Simulation summary

Se on Si's site next to interstitial Ni in diamond cubic Si [Fd-3m] (charge +1, spin 1/2, about Cs symmetry, nucleus: Ni with 5 Si at 2.31 to 2.41 Å and 1 Se at 2.43 Å, part of the defect, 4.6 Å from the atom with the most spin) was studied in r2SCAN on HSE06 geometries (remark: not checked against measurements; probably depends on the cell's size), where its quadrupole coupling eQVzz/h of ⁶¹Ni equals -4.79 MHz.

Ni at the Zr position in monoclinic ZrO$_{2}$ (charge +1, spin 1/2, about C1 symmetry, nucleus: Ni with 6 O at 1.84 to 2.05 Å, part of the defect, 1.93 Å from the atom with the most spin) was studied in DD-PBE0 on HSE06 geometries (remark: not checked against measurements; a lower, rearranged state exists), where its quadrupole coupling eQVzz/h of ⁶¹Ni equals -13.5 MHz.